Calculated properties

Formula & Symmetry & Theory & Transverse elastic wave velocity in the polycrystal [km/s] & Debye temperature (elastic) [K] \\
\hline
Li2TlBiI4Br2 & P1 & DFT (PBEsol) & 1.174 & 117.5 \\
Ru3PtNi2 & P3m1 & DFT (PBEsol) & 3.063 & 435.4 \\
Ni4Al3Ge & Im-3m & PET-OMat-S (machine-learned potential) & 2.947 & 428.8 \\
HfZrGe2O8 & Cm & HSE03 & 3.293 & 478.8 \\
Ta2Nb2W4B3C & Cm & PET-OMat-S (machine-learned potential) & 2.669 & 371.7 \\
MgP2 & Pna21 & DFT (PBEsol) & 3.210 & 377.5 \\
Gd2B & R-3m & HSE06 hybrid DFT & 1.656 & 186.5 \\
Sc2PS & P4/mmm & DFT (PBEsol) & 4.515 & 572.6 \\
Zn2HgAsI3 & Pm & DFT (PBEsol) & 1.233 & 127.4 \\
Zn2CdAl3Bi3Te3 & Cm & PET-MAD-S 1.6+D3(BJ) (machine-learned potential) & 1.888 & 199.6 \\
Rb4H3Cl & Pm-3m & PET-OMAD-S (machine-learned potential) & 1.825 & 192.8 \\
BeSiP2 & Pna21 & DFT (PBEsol) & 5.262 & 680.7 \\
Ru4Ni2Al3Ga3 & I4/mmm & PET-OMat-S (machine-learned potential) & 3.189 & 447.5 \\
BaAgI2Br & C2 & PET-OMat-S (machine-learned potential) & 0.982 & 95.87 \\
Sn7Ge3PbSi & P3m1 & DFT (PBEsol) & 2.064 & 218.1 \\
Li3PSe4 & Pmn2_1 & DFT (PBEsol) & 1.639 & 194.0 \\